Simulation summary

compound  symmetry  system  method  remark  result
aqueous [Zr(C2H4NO2)(C2H5NO2)(OH)(H2O)3]²⁺  -  pentagonal bipyramidal, singlet, ligand bound by 1 amine N and 2 carboxyl O, protonated at amine N; ligand, in any protonation state: glycinate  ωB97M-V/SMD//B3LYP-D4 with no outer waters  -  IAO-derived charge on the zirconium atom 1.76 e; IAO charge on the C$_{2}$H$_{4}$NO$_{2}$ ligand -0.36 e; IAO charge on the C$_{2}$H$_{5}$NO$_{2}$ ligand 0.39 e; mean IAO charge of the aqua ligands 0.18 e; IAO charge on the hydroxide ligand -0.33 e; most positive IAO partial charge among the hydrogen atoms 0.447 e
zinc-blende GaSb  F-43m  O on Sb's site, net spin 1 μB at charge 0 and 0 μB at charge -1, in a metastable form at charge -1  HISS  one charge is never the lowest (negative U); such values missed their lab check  vertical emission energy for radiative capture of an electron by the defect in charge state 0 0.09 eV; vertical absorption energy for exciting an electron from the defect at charge -1 to the conduction band 0.75 eV; vertical emission energy for radiative capture of a hole by the defect in charge state -1 0.33 eV; vertical optical transition energy for hole ionization at q = 0 0.99 eV
the reaction N2H4* → 2 NH2* on Ir(100)  -  -  r²SCAN+rVV10//rev-vdW-DF2  not checked against measurements  ΔE of reaction with adsorbates at infinite separation -2.27 eV
zinc-blende GaAs  F-43m  Si on As's site next to a vacancy of As, charge +1, spin 1/2, about Cs symmetry, nucleus: Ga with 3 As at 2.45 to 2.46 Å, with the most spin  PBEsol on HSE06 geometries  this charge is never the stable one; the isotropic part lacks core polarization  isotropic hf interaction constant a of ⁶⁹Ga 552 MHz; axial hyperfine coupling constant b of ⁶⁹Ga (with A∥ = a + 2b) 57.1 MHz
Ti at the Ir/TaN coincidence phase boundary, (111) plane of Ir against the N-terminated (0001) plane of WC-type TaN  -  A = 1.02 nm² per solute, coincidence lattice of 16:13 surface meshes, azimuthal rotation 13.9°, TaN strained by 2.7% and 2.7%  r²SCAN  this method missed its lab check; an idealized interface, with no sites tried inside the TaN; the fracture surfaces are metastable  free-surface minus interface segregation energy per solute atom (Rice-Wang, negative = embrittling), with the solute on the TaN fracture surface 0.13 eV; segregation-induced change in W$_{sep}$ per unit area (solute staying on the TaN fracture surface) 0.02 J/m2
dissociation of adsorbed ScBr$_{3}$ into adsorbed ScBr$_{2}$ and Br on CH$_{3}$-precovered Al/Sc-terminated Al$_{3}$Sc(111) (8.6 CH$_{3}$/nm²)  -  1.16 nm² surface supercell  harmonic transition-state theory on rev-vdW-DF2  this method missed its lab check on clean surfaces' barriers; the layer rearranges into a higher form than its reference, and a lower one may exist; the barrier may be too high, as the path starts above the reactants' lowest state; the saddle has no imaginary mode on a rigid slab; may be too fast, as any rise to the separated fragments isn't counted  log10(k$_{f}$/s⁻¹) at 200 °C -7.4; log10(k$_{f}$/s⁻¹) at 300 °C -4.1; log10(k$_{f}$/s⁻¹) at 400 °C -1.8
(V_O + 2H) defect near the interface of orthorhombic Hf$_{0.5}$Zr$_{0.5}$O$_{2}$(100) on an amorphous SiO$_{2}$ layer  -  z = 0.6 Å into amorphous SiO$_{2}$, with z = 0 at interface 1  HISS  one site in one model; a metastable level in HSE06; the same calculation in HSE06 missed its lab check  trap energy above the o-Hf$_{0.5}$Zr$_{0.5}$O$_{2}$ valence band maximum, +2/+1 transition 5.44 eV; trap energy above the o-Hf$_{0.5}$Zr$_{0.5}$O$_{2}$ valence band maximum, +1/0 transition 3.83 eV
ZrHfO$_{4}$  Pc  $\mathrm{F_{O}}$-$\mathrm{Sc_{Hf}}$ pair, ordered phase of the alloy, minimum-energy defect configuration at each q  HSEsol  the supercell may bias an open shell's anisotropy; not checked against measurements  linear strain dependence of the formation energy under in-plane biaxial tension on (001), defect charge -1, Fermi level pinned at the valence band edge -29 meV/%; strain sensitivity of the charged-state formation energy at the VBM, q = -1, uniaxial tensile stress along [100], signed per unit tensile strain 30 meV/%
loss of one H atom from adsorbed AlH$_{2}$(CH$_{3}$) to the surface, forming AlH(CH$_{3}$)* and H*, on Al-terminated NiAl(100)  -  -  rev-vdW-DF2  this method puts whole depositions too far uphill  ΔE of reaction with adsorbates at infinite separation -0.14 eV
α-BeO  -  $\mathrm{Se_{O}}$  DD-RSH-CAM  the host's gap may be too wide  (4+/2+) thermodynamic transition level above the valence band edge 2.20 eV; (4+/2+) thermodynamic transition level below the conduction band edge 9.46 eV; (2+/+) thermodynamic transition level above the valence band edge 3.23 eV; (2+/+) thermodynamic transition level below the conduction band edge 8.43 eV; (+/0) thermodynamic transition level above the valence band edge 3.54 eV; (+/0) thermodynamic transition level below the conduction band edge 8.12 eV
β-Si3N4(0001) with 6.0 NH2 and 6.0 NH per nm², after adsorbing 0.7 HF per nm²  -  removal of one surface atom as NH3(g), 1.50 nm² cell  rev-vdW-DF2//r²SCAN+rVV10  not checked against measurements; an upper bound  removal energy at the easiest site found, with any ligands taken from the surface 0.22 eV
O_i near the a-Al$_{2}$O$_{3}$/a-In$_{3}$GaZn$_{2}$O$_{8}$ interface  -  2.6 Å from interface 2 on the a-In$_{3}$GaZn$_{2}$O$_{8}$ side, q = +1: 1 O + 1 Zn neighbours, q = -2: 1 Ga + 1 In + 1 Zn neighbours  r²SCAN  one site in one model; the glass itself may hold the carrier; its depth differs with its charge; the same calculation in HSE06 missed its lab check  thermodynamic transition level ε(0/-2) relative to the valence band maximum of amorphous In$_{3}$GaZn$_{2}$O$_{8}$ 0.49 eV
polar Pca2_1 HfO$_{2}$(111) slab between the (0001) faces of two ruthenium electrodes shorted together  -  6 cation planes thick, hcp Ru strained to fit the film, abrupt single-domain model, polarization counted from cubic fluorite, with 1/2 O added and 1/2 H added for each outermost cation at its top interface, polarized toward the top interface, planes counted from the interface that the polarization points away from  r²SCAN+rVV10  not checked against measurements  out-of-plane polar cation–anion displacement in cation layer 1 0.16 Å; out-of-plane polar cation–anion displacement in cation layer 2 0.19 Å; out-of-plane polar cation–anion displacement in cation layer 3 0.18 Å; out-of-plane polar cation–anion displacement in cation layer 4 0.18 Å; out-of-plane polar cation–anion displacement in cation layer 5 0.18 Å; out-of-plane polar cation–anion displacement in cation layer 6 0.20 Å
In-Ga-Zn oxide (amorphous, 4:1:1 metal atomic ratio)  -  O atom (bonded to 1 In and 2 Zn; 3.69 Å from the defect) at an O vacancy with one H 3.2 Å away (charge -1; as H on metal; the missing O was bonded to 2 In, 1 Ga and 1 Zn; the metals nearest to the vacant site are Ga at 1.5 Å, In at 1.9 Å, In at 2.1 Å, Ga at 3.7 Å and In at 3.8 Å)  HSE06 on r²SCAN geometries  such values missed their lab check; a learned potential made the glass; it may ionize in a larger cell; metals trap two of the electrons, and in HSE06 such forms are almost never as stable as charge +1; includes a lasting rearrangement of the glass  ¹⁷O NMR quadrupolar coupling parameter C_Q 4.92 MHz
Si-I  -  $\mathrm{Au_{Si}}$-$\mathrm{Cr_{i}}$ pair, ground-state configuration in each charge state  DD-r²SCAN  -  trace of the relaxation volume tensor for q = -1, E$_{F}$ at the VBM 9.9 Å3; relaxation volume (charge state -1, electron reservoir at the CBM) 12.6 Å3; (dE_f/dε_∥)_min over orientations, (001) biaxial strain, tension positive, q = -1, E$_{F}$ = E$_{VBM}$ -120 meV/%; maximum dE_f/dε over defect orientations for biaxial tensile strain in the (001) plane, q = -1, E$_{F}$ at the VBM -55 meV/%; strain derivative of the defect formation energy for uniaxial stress along [110] (tensile strain positive), charge state -1, E$_{F}$ at the VBM, minimum over defect orientations -59 meV/%; maximum strain derivative of the defect formation energy over orientations, uniaxial tension along [110], charge state -1, Fermi level at the VBM 0 meV/%
TiB$_{2}$  P6/mmm  vacancy-mediated Be diffusion, substituting for Ti, as a complex with a vacant Ti site  r²SCAN  -  Bader charge of Be in the lowest-energy configuration 1.66 e; local magnetic moment on Be in the most stable configuration 0 μ_B; defect relaxation volume in the ground state -2.0 Å3; shortest Be–B interatomic distance in the most stable configuration 1.92 Å
BN  F-43m  Mg on B's site next to interstitial H, charge +1, spin 1/2, about Cs symmetry, nucleus: H with 1 N at 1.00 Å, part of the defect, 3.92 Å from the atom with the most spin  r²SCAN on HSE06 geometries  probably depends on the cell's size  A$_{iso}$(¹H) -0.93 MHz; axial component b of the ¹H hyperfine tensor (with A∥ = a + 2b) 0.60 MHz; integrated spin magnetization in the atom's Voronoi volume 0.000 electrons
indium zinc oxide (amorphous, 2 In per 1 Zn)  -  Zn atom (bonded to 4 O at 1.92 to 1.99 Å), pristine, quenched model 4  HSE06 on r²SCAN geometries  such values missed their lab check; a learned potential made the glass  C_Q (e²qQ/h) of ⁶⁷Zn -8.6 MHz
In-Ga-Zn oxide (amorphous, 2:1:3 metal atomic ratio)  -  O atom (bonded to 3 Zn; to 4 Zn without the defect; 3.65 Å from the defect) at an O vacancy (charge +2; the missing O was bonded to 1 In, 1 Ga and 2 Zn; nearest metals Zn at 2.2 Å, Ga at 2.3 Å, Zn at 2.4 Å, In at 2.6 Å and Zn at 3.4 Å)  r²SCAN  not checked against measurements; a learned potential made the glass; without the cell's charged background, about 0.2 eV higher per unit of positive charge; with the core hole its sign may differ  initial-state chemical shift of the O 1s binding energy from its mean in the defect-free film -0.74 eV; O 1s binding energy shift in the initial-state approximation, relative to the same atom without the defect -0.61 eV
the reaction WOF4* → WF4* + O* on Si-terminated tetragonal WSi2(112) precovered with 6.4 Cl per nm²  -  1.24 nm² cell  harmonic transition-state theory on optB88-vdW//rev-vdW-DF2  the same calculation in rev-vdW-DF2 missed its lab check on clean surfaces' barriers; the layer has a lower arrangement that the search missed; the saddle has no imaginary mode on a rigid slab; the surface itself rearranges; may include a further rebuilding of the surface; may be too fast, as any rise to the separated fragments isn't counted  log10 of the probability of reaction per impinging gas molecule at 300 °C, provided the layer does not block it -15.3
wurtzite ZnO  P6$_{3}$mc  $\mathrm{Cu_{Zn}}$-$\mathrm{N_{O}}$ pair, ground-state configuration in each charge state  HSE06  not checked against measurements  trace of the relaxation volume tensor for q = -1, E$_{F}$ at the VBM 0.5 Å3; relaxation volume (charge state -1, electron reservoir at the CBM) -2.1 Å3; linear strain dependence of the formation energy under in-plane biaxial tension on (001), defect charge -1, Fermi level pinned at the valence band edge -21 meV/%; strain sensitivity of the charged-state formation energy at the VBM, q = -1, uniaxial tensile stress along [100], signed per unit tensile strain -6 meV/%
β-Ga$_{2}$O$_{3}$  C2/m  $\mathrm{N_{O}}$-$\mathrm{Li_{i}}$ pair, charge +1, spin 1/2, on the O site with 3 Ga at a mean 1.87 Å, about C1 symmetry, nucleus: Li with 4 O at 1.74 to 2.22 Å and 2 Ga at 2.30 to 2.36 Å, part of the defect, 4.63 Å from the atom with the most spin  HSE06  -  isotropic hyperfine constant a(⁷Li) 0.22 MHz; anisotropic ⁷Li hyperfine constant b (A∥ = a + 2b) 0.32 MHz; C$_{Q}$(⁷Li) -0.42 MHz; quadrupole asymmetry parameter 0.03; integrated spin magnetization in the atom's Voronoi volume 0.000 electrons
N substituting for O near the a-Al$_{2}$O$_{3}$/a-InGaZnO$_{4}$ interface  -  z = 2.7 Å into amorphous Al$_{2}$O$_{3}$, with z = 0 at interface 1  r²SCAN  one site in one model; shallow levels aren't counted; includes a wider rearrangement of the stack; a more oxidized form may be more stable; its depth differs with its charge  stable charge state at the a-InGaZnO$_{4}$ VBM 5 e; stable charge state at the CBM of amorphous InGaZnO$_{4}$ -1 e
gaseous ZnCl(OPh)  -  name: chloro(phenoxo)zinc  G0W0@ωB97X-D3(BJ)//ωB97X-D3(BJ)  not checked against measurements  ionisation energy of occupied level 14, counted from the highest, degenerate levels grouped 17.1 eV; ionisation energy of occupied level 15, counted from the highest, degenerate levels grouped 18.6 eV; ionisation energy of occupied level 16, counted from the highest, degenerate levels grouped 18.7 eV; ionisation energy of occupied level 17, counted from the highest, degenerate levels grouped 19.6 eV; ionisation energy of occupied level 18, counted from the highest, degenerate levels grouped 20.0 eV; ionisation energy of occupied level 19, counted from the highest, degenerate levels grouped 23.1 eV
In-Ga-Zn oxide (amorphous, 1:3:6 metal atomic ratio)  -  O atom (of a hydroxyl; neighbours Ga at 1.92 Å (which has 4 O), Zn at 2.05 Å (4 O), Zn at 2.16 Å (4 O); H at 1.005 Å; 1.01 Å from the defect) at an O vacancy holding two H (charge +2; as one H on metal and a hydroxyl; the missing O was bonded to 4 Zn; nearest metals Zn at 1.8 Å, Zn at 2.1 Å, Zn at 2.7 Å, Zn at 2.9 Å and Ga at 3.5 Å)  LAK on r²SCAN geometries  such values missed their lab check; a learned potential made the glass  ¹⁷O NMR quadrupolar coupling parameter C_Q -4.61 MHz; η (EFG) 0.18
sublimation 2 Pr(C2H12B2N)3(s) → Pr2B12C12H72N6(g) (C2H12B2N has SMILES [BH3-][N+]([BH3-])(C)C)  -  1D chain structure, P21/c, 4 f.u. per primitive cell  r²SCAN+rVV10//rev-vdW-DF2  the same calculation in rev-vdW-DF2 missed its lab check on differences between like compounds  heat of sublimation at 298 K 184.1 kJ mol⁻¹
outward diffusion of B at the ferromagnetic Ni(100) surface  -  1.8 B atoms/nm², from its most stable site up to 2.15 Å deep to that on the surface  BEEF-vdW + harmonic transition-state theory on rescaled rev-vdW-DF2 geometries and vibrations  not checked against measurements; a host atom moved far off its site  log₁₀ k (T = 200 °C, k in s⁻¹) 7.0; log₁₀ k (T = 300 °C, k in s⁻¹) 8.1; log₁₀ k (T = 400 °C, k in s⁻¹) 8.8
H$_{2}$O* → OH* + H* over Mo(110) carrying 1.1 PhMe/nm²  -  1.75 nm² surface supercell  rev-vdW-DF2  this method missed its lab check on clean surfaces' barriers  activation barrier relative to the adsorbed reactant 0.39 eV; activation energy of the reverse reaction from the separately adsorbed products 1.83 eV
wurtzite GaN  P6$_{3}$mc  $\mathrm{Be_{Ga}}$-$\mathrm{Va_{N}}$ pair, overall spin moment 1 μB when the defect charge is +1, 0 μB when it is 0  HISS  one charge is never the lowest (negative U); this method missed its lab check  (+/0) thermodynamic transition level above the valence band edge 1.37 eV; (+/0) thermodynamic transition level below the conduction band edge 2.69 eV
polar o-Hf$_{0.75}$Zr$_{0.25}$O$_{2}$ with 3.12% of the cations replaced by Ge  -  stress-free, one Hf$_{23}$Zr$_{8}$GeO$_{64}$ SQS, homogeneous ferroelectric reversal, oxygen shifting across the cation planes via the Pbcm phase  LDA  the same calculation in r2SCAN+rVV10 missed its lab check; real films switch at far lower fields  E$_{c}$,int from the path's maximum slope, forward direction 16.1 MV/cm; intrinsic switching field from the maximum slope of the energy path, backward 16.4 MV/cm
Y-doped polar orthorhombic HfO$_{2}$ (Pca2₁) with Y on 12.5% of cation sites and charge-compensating vacancies on 3.12% of O sites  -  (111) film, 0% biaxial strain, Hf$_{28}$Y$_{4}$O$_{62}$ SQS cell, homogeneous polarization switching via the tetragonal phase  r²SCAN+rVV10  the tetragonal structure is distorted  V‡ per cation site 33.64 Å3; calculated energy gap (at the transition state) 4.60 eV
SiCl$_{3}$F surface species on C54-TiSi$_{2}$(131) with Si and Ti in the outermost layer (axis lengths a < b < c)  -  -  RPBE//rev-vdW-DF2  the same calculation in rev-vdW-DF2 missed its lab check  binding energy to the surface (negative if bound) 0.21 eV; formation energy w.r.t. HF(g) + SiH$_{4}$(g) + HCl(g) + H$_{2}$(g) -3.01 eV